Relaxed structures from a DFT study of interstitial Mg at the perfect 60° dislocation in Si (Fd-3m)

They can include metastable forms and reference structures, such as a clean host or a free molecule. Learned potentials proposed many of the starting structures, and made any amorphous part.

The defect in the dipole's cell (MgSi576, charge +2), relaxed in r2SCAN:
577
Lattice="18.2425 -18.9558 -1.0481 21.6862 18.9558 0.6063 0 0 15.3992" pbc="T T T"
Si 23.812 -0.404 -0.186
Si 25.943 0.463 -0.233
Si 17.623 -2.762 -0.062
Si 19.825 -16.202 0.008
Si 22.11 -15.403 0.022
Si 22.257 -5.927 0.048
Si 15.474 -3.598 0.006
Si 22.098 -3.563 -0.033
Si 24.307 -2.739 -0.02
Si 15.485 -15.431 0.067
Si 15.638 -13.08 0.134
Si 22.274 -13.034 0.071
Si 24.548 -12.272 0.111
Si 17.845 -12.25 0.088
Si 17.889 -9.891 0.106
Si 24.592 -9.877 0.108
Si 20.101 -9.086 0.081
Si 13.499 -6.832 0.144
Si 20.045 -6.724 0.05
Si 26.839 -6.653 0.119
Si 15.64 -5.95 0.086
Si 29.101 -3.31 0.134
Si 11.298 -3.179 0.142
Si 13.541 -9.15 0.173
Si 26.848 -9.079 0.167
Si 29.092 -5.766 0.184
Si 11.341 -9.878 0.341
Si 31.534 -2.646 0.347
Si 10.892 -0.931 0.33
Si 32.223 -0.345 0.437
Si 9.129 -6.142 0.481
Si 38.801 -0.429 0.509
Si 34.499 0.403 0.52
Si 6.914 -6.782 0.602
Si 9.143 -3.856 0.587
Si 34.95 2.736 0.729
Si 4.991 -2.747 0.755
Si 30.8 3.845 0.89
Si 33.029 6.771 0.878
Si 5.435 -0.412 0.968
Si 7.71 0.309 1.038
Si 1.15 0.411 0.972
Si 30.813 6.133 0.999
Si 29.026 0.928 1.11
Si 8.4 2.619 1.133
Si 28.597 9.868 1.137
Si 28.643 3.174 1.337
Si 10.841 3.288 1.341
Si 10.84 5.742 1.296
Si 26.436 6.819 1.328
Si 13.088 9.058 1.313
Si 26.399 9.138 1.303
Si 24.304 13.065 1.346
Si 17.674 5.912 1.431
Si 24.292 5.943 1.389
Si 13.093 6.632 1.359
Si 19.885 6.709 1.428
Si 19.837 9.072 1.398
Si 15.344 9.858 1.374
Si 22.048 9.877 1.373
Si 22.098 12.235 1.393
Si 15.395 12.253 1.37
Si 17.669 13.016 1.412
Si 24.459 15.417 1.417
Si 15.618 2.724 1.494
Si 22.299 2.75 1.538
Si 17.826 3.546 1.512
Si 24.446 3.59 1.464
Si 17.836 15.383 1.46
Si 20.122 16.185 1.475
Si 13.973 -0.458 1.674
Si 20.53 -0.416 1.725
Si 27.151 -0.291 1.732
Si 16.111 0.388 1.662
Si 22.706 0.409 1.729
Si 18.764 -15.398 1.945
Si 18.748 -3.57 1.879
Si 25.519 -3.499 1.949
Si 14.374 -2.808 1.925
Si 20.932 -2.762 1.867
Si 16.527 -16.236 1.967
Si 18.932 -13.037 2.001
Si 21.171 -12.237 1.996
Si 21.219 -9.869 2.006
Si 16.795 -9.098 2.036
Si 23.458 -9.081 2.022
Si 16.735 -6.745 2.011
Si 23.415 -6.7 1.985
Si 18.919 -5.93 1.967
Si 25.653 -5.885 2.019
Si 12.362 -3.907 2.046
Si 27.773 -2.615 1.988
Si 14.579 -12.261 2.067
Si 14.611 -9.924 2.095
Si 27.973 -9.925 2.11
Si 30.237 -6.626 2.125
Si 12.435 -6.189 2.122
Si 32.525 -5.888 2.246
Si 10.238 -9.161 2.304
Si 32.648 -3.502 2.271
Si 34.997 -2.766 2.349
Si 31.196 0.74 2.268
Si 10.23 -6.861 2.366
Si 35.516 -0.437 2.425
Si 8.125 -2.951 2.547
Si 37.783 0.382 2.452
Si 5.866 -5.963 2.55
Si 5.939 -3.637 2.648
Si 33.962 3.617 2.673
Si 10.845 -0.898 2.775
Si 31.747 2.967 2.779
Si 34.056 5.948 2.776
Si 2.192 -0.4 2.897
Si 4.48 0.404 2.937
Si 8.568 -0.67 2.959
Si 4.954 2.741 2.994
Si 29.716 6.833 2.972
Si 29.698 9.136 3.034
Si 7.3 3.463 3.06
Si 7.419 5.855 3.093
Si 27.549 6.061 3.236
Si 9.708 6.595 3.198
Si 11.962 9.894 3.222
Si 25.309 9.935 3.223
Si 12.147 2.623 3.322
Si 14.285 5.875 3.305
Si 16.519 6.69 3.343
Si 23.186 6.73 3.314
Si 16.483 9.07 3.308
Si 23.137 9.084 3.291
Si 18.722 9.857 3.324
Si 18.777 12.224 3.334
Si 25.346 12.261 3.257
Si 21.017 13.026 3.33
Si 25.544 2.811 3.409
Si 14.393 3.493 3.383
Si 21.166 3.561 3.443
Si 27.631 3.735 3.356
Si 21.003 5.919 3.359
Si 21.193 15.386 3.388
Si 23.436 16.218 3.371
Si 12.689 0.305 3.502
Si 18.986 2.748 3.459
Si 17.217 -0.425 3.629
Si 19.38 0.401 3.621
Si 23.895 -0.404 3.681
Si 26.054 0.497 3.672
Si 22.092 -3.561 3.815
Si 17.631 -2.767 3.795
Si 24.306 -2.745 3.843
Mg 29.231 -0.434 3.818
Si 19.825 -16.198 3.86
Si 15.484 -15.423 3.901
Si 22.107 -15.395 3.871
Si 22.272 -13.029 3.92
Si 17.846 -12.249 3.935
Si 20.101 -9.086 3.929
Si 20.045 -6.722 3.897
Si 15.639 -5.957 3.941
Si 22.258 -5.926 3.897
Si 15.484 -3.603 3.851
Si 11.22 -2.999 3.856
Si 15.636 -13.071 3.972
Si 24.547 -12.268 3.959
Si 17.889 -9.889 3.954
Si 24.591 -9.874 3.957
Si 26.85 -9.081 4.016
Si 13.511 -6.872 4.049
Si 26.829 -6.652 3.971
Si 29.096 -5.804 4.032
Si 29.07 -3.334 3.997
Si 13.545 -9.182 4.053
Si 11.338 -9.901 4.197
Si 31.547 -2.639 4.197
Si 32.143 -0.299 4.23
Si 9.137 -6.096 4.318
Si 34.478 0.427 4.33
Si 6.923 -6.755 4.444
Si 9.135 -3.798 4.411
Si 38.811 -0.434 4.366
Si 5.017 -2.749 4.621
Si 34.941 2.753 4.566
Si 33.018 6.746 4.738
Si 1.138 0.417 4.817
Si 30.794 3.801 4.782
Si 5.537 -0.424 4.859
Si 30.801 6.1 4.863
Si 7.881 0.288 4.976
Si 8.433 2.625 4.994
Si 28.6 9.893 4.982
Si 26.422 6.861 5.128
Si 26.395 9.172 5.125
Si 10.856 3.296 5.2
Si 10.847 5.746 5.15
Si 24.293 5.95 5.234
Si 13.097 6.633 5.211
Si 13.091 9.058 5.166
Si 15.346 9.856 5.225
Si 22.048 9.877 5.225
Si 15.399 12.248 5.225
Si 22.1 12.237 5.246
Si 24.31 13.062 5.208
Si 15.608 2.724 5.342
Si 28.707 2.994 5.302
Si 24.432 3.595 5.323
Si 17.671 5.908 5.283
Si 19.883 6.706 5.282
Si 19.837 9.071 5.251
Si 17.672 13.011 5.263
Si 17.842 15.375 5.314
Si 24.475 15.416 5.281
Si 20.124 16.182 5.324
Si 22.289 2.756 5.381
Si 17.822 3.541 5.364
Si 13.841 -0.504 5.496
Si 16.007 0.376 5.497
Si 20.54 -0.417 5.556
Si 22.701 0.415 5.55
Si 18.753 -3.574 5.734
Si 20.935 -2.763 5.721
Si 27.19 -0.336 5.708
Si 16.512 -16.231 5.814
Si 18.755 -15.401 5.794
Si 21.167 -12.242 5.848
Si 23.409 -6.709 5.837
Si 18.927 -5.932 5.819
Si 12.29 -3.738 5.81
Si 25.514 -3.521 5.799
Si 14.377 -2.811 5.763
Si 18.927 -13.041 5.852
Si 14.597 -12.275 5.923
Si 21.215 -9.874 5.857
Si 16.801 -9.096 5.887
Si 23.454 -9.089 5.874
Si 16.743 -6.742 5.862
Si 12.387 -6.063 5.938
Si 25.646 -5.9 5.881
Si 27.766 -2.661 5.884
Si 14.629 -9.949 5.955
Si 27.974 -9.919 5.962
Si 30.237 -6.618 5.998
Si 10.241 -9.143 6.145
Si 32.524 -5.876 6.09
Si 32.652 -3.483 6.147
Si 10.221 -6.84 6.205
Si 34.999 -2.76 6.191
Si 31.381 0.662 6.232
Si 35.479 -0.427 6.265
Si 37.764 0.387 6.287
Si 5.883 -5.958 6.407
Si 8.187 -2.951 6.42
Si 29.08 0.903 6.401
Si 5.983 -3.628 6.512
Si 34.006 3.624 6.538
Si 31.813 2.951 6.637
Si 34.075 5.952 6.631
Si 2.171 -0.396 6.729
Si 4.44 0.416 6.747
Si 4.953 2.747 6.836
Si 29.708 6.856 6.816
Si 8.769 -0.727 6.917
Si 7.3 3.478 6.901
Si 7.418 5.865 6.939
Si 29.702 9.156 6.876
Si 9.708 6.602 7.046
Si 27.567 3.895 7.125
Si 27.504 6.179 7.052
Si 23.142 9.086 7.143
Si 11.963 9.899 7.07
Si 25.326 9.912 7.083
Si 25.364 12.248 7.114
Si 12.15 2.592 7.181
Si 25.549 2.814 7.248
Si 14.39 3.482 7.237
Si 14.282 5.868 7.158
Si 21.011 5.917 7.211
Si 16.515 6.685 7.195
Si 23.195 6.733 7.165
Si 16.481 9.065 7.159
Si 18.719 9.854 7.175
Si 18.774 12.221 7.186
Si 21.012 13.023 7.18
Si 21.186 15.383 7.238
Si 23.422 16.222 7.214
Si 18.989 2.747 7.31
Si 21.172 3.557 7.298
Si 17.216 -0.42 7.445
Si 12.752 0.278 7.425
Si 23.808 -0.408 7.514
Si 19.391 0.401 7.452
Si 25.934 0.473 7.546
Si 17.623 -2.762 7.639
Si 19.824 -16.202 7.71
Si 22.109 -15.403 7.722
Si 15.474 -3.598 7.706
Si 22.096 -3.564 7.667
Si 24.305 -2.743 7.693
Si 15.487 -15.431 7.766
Si 15.639 -13.08 7.834
Si 22.273 -13.035 7.771
Si 17.845 -12.25 7.788
Si 24.547 -12.273 7.811
Si 17.889 -9.891 7.806
Si 24.592 -9.878 7.809
Si 20.101 -9.087 7.781
Si 13.499 -6.832 7.844
Si 20.045 -6.724 7.75
Si 26.839 -6.655 7.826
Si 15.64 -5.95 7.786
Si 22.256 -5.929 7.75
Si 11.298 -3.179 7.842
Si 13.542 -9.15 7.874
Si 26.848 -9.081 7.869
Si 29.092 -5.767 7.891
Si 29.1 -3.314 7.856
Si 11.342 -9.878 8.041
Si 10.892 -0.931 8.03
Si 31.538 -2.636 8.062
Si 9.129 -6.141 8.181
Si 38.8 -0.428 8.215
Si 32.235 -0.332 8.153
Si 34.509 0.401 8.221
Si 6.914 -6.781 8.303
Si 9.144 -3.856 8.287
Si 34.954 2.735 8.431
Si 4.991 -2.748 8.455
Si 30.798 3.848 8.599
Si 33.029 6.772 8.579
Si 5.434 -0.412 8.669
Si 7.709 0.309 8.738
Si 1.149 0.411 8.673
Si 30.814 6.135 8.698
Si 8.4 2.619 8.833
Si 28.598 9.869 8.839
Si 29.053 0.904 8.874
Si 28.644 3.159 9.018
Si 10.841 3.288 9.041
Si 10.84 5.742 8.996
Si 26.437 6.819 9.03
Si 13.088 9.058 9.016
Si 26.4 9.138 9.003
Si 24.304 13.066 9.047
Si 17.675 5.912 9.131
Si 24.293 5.942 9.09
Si 13.093 6.632 9.059
Si 19.885 6.709 9.129
Si 19.837 9.072 9.099
Si 15.344 9.859 9.073
Si 22.048 9.877 9.074
Si 22.098 12.236 9.094
Si 15.395 12.254 9.074
Si 17.669 13.016 9.112
Si 24.459 15.417 9.118
Si 15.619 2.724 9.194
Si 22.301 2.749 9.238
Si 17.826 3.547 9.213
Si 24.447 3.59 9.173
Si 17.838 15.383 9.167
Si 20.123 16.186 9.175
Si 13.974 -0.458 9.373
Si 20.533 -0.416 9.423
Si 16.112 0.388 9.362
Si 22.708 0.408 9.434
Si 27.188 -0.306 9.456
Si 18.76 -15.4 9.646
Si 18.751 -3.57 9.58
Si 25.536 -3.506 9.647
Si 14.375 -2.808 9.626
Si 20.935 -2.762 9.57
Si 16.523 -16.238 9.67
Si 18.93 -13.04 9.702
Si 21.169 -12.239 9.696
Si 21.217 -9.872 9.706
Si 16.796 -9.098 9.736
Si 23.456 -9.084 9.723
Si 16.736 -6.745 9.711
Si 23.415 -6.705 9.686
Si 18.92 -5.93 9.667
Si 25.649 -5.89 9.725
Si 12.363 -3.907 9.746
Si 27.778 -2.62 9.708
Si 14.58 -12.26 9.767
Si 14.612 -9.924 9.795
Si 27.973 -9.925 9.812
Si 30.231 -6.625 9.839
Si 12.436 -6.189 9.822
Si 32.52 -5.885 9.945
Si 10.239 -9.161 10.004
Si 32.645 -3.5 9.99
Si 34.991 -2.764 10.049
Si 31.181 0.714 9.974
Si 10.231 -6.861 10.066
Si 35.504 -0.435 10.14
Si 8.125 -2.951 10.247
Si 37.773 0.381 10.156
Si 5.866 -5.963 10.251
Si 5.939 -3.637 10.348
Si 33.962 3.618 10.371
Si 10.846 -0.898 10.476
Si 31.759 2.939 10.462
Si 34.06 5.947 10.474
Si 2.189 -0.4 10.6
Si 4.478 0.404 10.637
Si 8.568 -0.669 10.659
Si 4.953 2.741 10.694
Si 29.72 6.831 10.673
Si 29.7 9.134 10.734
Si 7.299 3.463 10.76
Si 7.419 5.854 10.793
Si 27.555 6.05 10.931
Si 9.707 6.595 10.897
Si 11.961 9.897 10.921
Si 25.31 9.933 10.923
Si 12.148 2.624 11.021
Si 14.284 5.877 11.005
Si 16.519 6.691 11.043
Si 23.188 6.73 11.014
Si 16.483 9.071 11.008
Si 23.137 9.084 10.991
Si 18.721 9.857 11.024
Si 18.776 12.225 11.035
Si 25.347 12.259 10.958
Si 21.016 13.027 11.029
Si 25.554 2.802 11.108
Si 14.394 3.493 11.083
Si 21.17 3.56 11.144
Si 27.642 3.723 11.051
Si 21.005 5.918 11.06
Si 21.192 15.387 11.09
Si 23.435 16.218 11.071
Si 12.689 0.305 11.202
Si 18.989 2.748 11.16
Si 17.22 -0.425 11.329
Si 19.383 0.401 11.321
Si 23.918 -0.396 11.378
Si 26.079 0.495 11.375
Si 22.103 -3.558 11.515
Si 17.633 -2.767 11.495
Si 24.317 -2.743 11.538
Si 19.822 -16.199 11.56
Si 15.471 -15.431 11.602
Si 22.104 -15.396 11.571
Si 22.271 -13.03 11.62
Si 17.843 -12.252 11.635
Si 20.101 -9.087 11.629
Si 20.047 -6.722 11.596
Si 15.64 -5.957 11.641
Si 22.26 -5.925 11.597
Si 15.486 -3.603 11.551
Si 11.221 -2.999 11.556
Si 15.633 -13.077 11.672
Si 24.545 -12.269 11.658
Si 17.888 -9.891 11.654
Si 24.591 -9.877 11.656
Si 26.846 -9.08 11.716
Si 13.512 -6.872 11.749
Si 26.837 -6.656 11.671
Si 29.087 -5.77 11.732
Si 29.083 -3.321 11.685
Si 13.545 -9.182 11.753
Si 11.339 -9.903 11.896
Si 31.504 -2.645 11.892
Si 32.071 -0.313 11.911
Si 9.138 -6.097 12.018
Si 34.41 0.411 12.027
Si 6.924 -6.756 12.144
Si 9.136 -3.798 12.111
Si 38.804 -0.433 12.069
Si 5.016 -2.749 12.321
Si 34.928 2.735 12.262
Si 33.019 6.745 12.436
Si 1.133 0.417 12.519
Si 30.807 3.787 12.468
Si 5.536 -0.424 12.558
Si 30.805 6.086 12.56
Si 7.88 0.288 12.676
Si 8.432 2.625 12.693
Si 28.602 9.891 12.682
Si 26.429 6.852 12.825
Si 26.398 9.165 12.824
Si 10.855 3.296 12.9
Si 10.846 5.746 12.85
Si 24.296 5.949 12.934
Si 13.096 6.634 12.91
Si 13.089 9.059 12.866
Si 15.344 9.857 12.925
Si 22.048 9.877 12.924
Si 15.396 12.249 12.924
Si 22.1 12.237 12.945
Si 24.31 13.061 12.908
Si 15.608 2.725 13.041
Si 28.718 2.986 13.001
Si 24.442 3.596 13.019
Si 17.671 5.909 12.982
Si 19.884 6.706 12.981
Si 19.837 9.071 12.95
Si 17.668 13.012 12.963
Si 17.838 15.377 13.013
Si 24.474 15.416 12.981
Si 20.119 16.182 13.024
Si 22.298 2.755 13.08
Si 17.823 3.541 13.063
Si 13.842 -0.503 13.196
Si 16.008 0.377 13.196
Si 22.708 0.414 13.243
Si 20.546 -0.416 13.256
Si 18.757 -3.573 13.433
Si 20.94 -2.762 13.418
Si 27.245 -0.333 13.363
Si 16.507 -16.234 13.512
Si 18.751 -15.403 13.495
Si 21.166 -12.242 13.548
Si 23.411 -6.709 13.535
Si 18.928 -5.931 13.518
Si 12.291 -3.738 13.509
Si 25.533 -3.516 13.495
Si 14.377 -2.811 13.462
Si 18.925 -13.042 13.552
Si 14.598 -12.274 13.622
Si 21.215 -9.874 13.556
Si 16.802 -9.096 13.587
Si 23.454 -9.088 13.573
Si 16.745 -6.742 13.562
Si 12.388 -6.063 13.637
Si 25.646 -5.897 13.574
Si 27.779 -2.65 13.557
Si 14.63 -9.949 13.655
Si 27.974 -9.919 13.66
Si 30.23 -6.616 13.683
Si 10.242 -9.143 13.844
Si 32.519 -5.876 13.79
Si 32.645 -3.486 13.82
Si 10.222 -6.841 13.905
Si 34.989 -2.759 13.89
Si 31.376 0.66 13.924
Si 35.458 -0.422 13.95
Si 37.749 0.385 13.989
Si 29.094 0.875 14.049
Si 5.883 -5.958 14.106
Si 8.187 -2.951 14.12
Si 5.983 -3.628 14.212
Si 34.007 3.627 14.233
Si 31.821 2.94 14.332
Si 34.077 5.953 14.329
Si 2.171 -0.397 14.427
Si 4.44 0.416 14.446
Si 4.952 2.747 14.535
Si 29.712 6.851 14.511
Si 8.769 -0.727 14.616
Si 7.299 3.478 14.6
Si 7.418 5.865 14.638
Si 29.704 9.152 14.575
Si 9.707 6.603 14.746
Si 27.582 3.889 14.818
Si 27.509 6.174 14.754
Si 23.142 9.086 14.841
Si 11.961 9.903 14.771
Si 25.327 9.909 14.781
Si 25.365 12.246 14.812
Si 12.15 2.592 14.88
Si 25.558 2.814 14.946
Si 14.39 3.483 14.936
Si 14.281 5.868 14.857
Si 21.012 5.917 14.91
Si 16.515 6.686 14.894
Si 23.196 6.734 14.863
Si 16.481 9.066 14.858
Si 18.718 9.855 14.874
Si 18.773 12.222 14.884
Si 21.011 13.023 14.879
Si 21.184 15.383 14.937
Si 23.42 16.222 14.913
Si 18.991 2.747 15.008
Si 21.174 3.557 14.995
Si 17.216 -0.42 15.144
Si 12.752 0.278 15.124
Si 19.392 0.401 15.15
